{"compound": "elementary step Al(CH2CHCH2)I* + * → Al(CH2CHCH2)* + I* on Ni2Al3(10-11) with Al termination", "method": "RPBE//rev-vdW-DF2", "activation barrier from the adsorbed reactant [eV]": 0.14}
{"compound": "bare In0.5Ga0.5As(110)", "system": "etch step ClF3(g) → ClF (near the surface, with no covalent bond to it) + F (on 1 As) + F (on 1 In) (ClF3 breaking its Cl-F bond), 1.46 nm² cell", "method": "rev-vdW-DF2//r2SCAN+rVV10", "remark": "not checked against measurements; the alloy is an ordered stand-in", "adsorption energy before reaction (negative if bound) [eV]": -0.16}
{"compound": "H at an interstitial site in amorphous Sn-Zn oxide (Sn:Zn = 1:2 at. ratio)", "system": "model 2 (154 atoms/cell), Fermi level at EC, reservoir ½H2", "method": "DD-PBE0", "remark": "a learned potential made the glass; the activation energy is too high, to judge by measurements on In-Ga-Zn oxides", "lowest formation energy plus long-range migration barrier (charge +1) [eV]": 0.45}
{"compound": "Hf at the coincidence interface of Mo(110) with Ta-terminated WC-type TaN(0001)", "system": "one solute atom per 1.05 nm², matched at 15:14 surface cells, rotated by 0.4°, TaN strained by 1.4% and -0.7%", "method": "DFT-r2SCAN", "remark": "not checked against measurements; an idealized interface, with no sites tried inside the TaN; the host has moments that may be an artifact", "free-surface segregation energy from a substitutional site in bulk Mo (negative if bound) (solute on the Mo fracture surface) [eV]": -0.71}
{"compound": "single Mo adatom on Al(111) with W in a quarter of its top layer", "method": "r2SCAN+rVV10", "remark": "the adatom is partly embedded, or the surface buckles under it; the added element's arrangement is assumed", "energy change on exchange with a surface atom [eV]": -1.782}
{"compound": "Se atom replacing the N of an N dangling bond backed by two Si, near the Si3N4 interface on polar Al0.25Ga0.75N faces", "system": "1.8 Å deep in a-Si3N4 on N-face Al0.25Ga0.75N (000-1), interface 2", "method": "DFT-HSE06", "remark": "one site in one model; this method missed its lab check", "transition level above valence band of Al0.25Ga0.75N (+1/0) [eV]": 1.31}
{"compound": "(0001) LaF3", "system": "ligand transfer F* + SiFCl3 → Cl* + SiF2Cl2, which hands Cl to a top La atom (originally bonded to 9 F), 1.33 nm^2 surface supercell", "method": "ωB97M-V//r2SCAN+rVV10", "remark": "not checked against measurements; other bonds change too", "adsorption energy before reaction (negative if bound) [eV]": -0.81, "reaction energy (from the separated reactants to the separated products) [eV]": -0.75, "reaction energy (from the separated reactants to the adsorbed products, before desorption) [eV]": -1.22, "desorption energy of the gaseous product [eV]": 0.47}
{"compound": "[Hg(C5H7O2)(H2O)3]+ in aqueous media", "system": "roughly seesaw, singlet, ligand bound by 1 C; ligand, in any protonation state: acetylacetonate", "method": "ωB97M-V/SMD//B3LYP-D4 with no outer waters", "HOMO energy [eV]": -9.849, "LUMO energy (may be a diffuse state) [eV]": -0.224, "continuum solvation energy [kJ/mol]": -355.0, "dipole moment (about the center of mass) [D]": 11.84}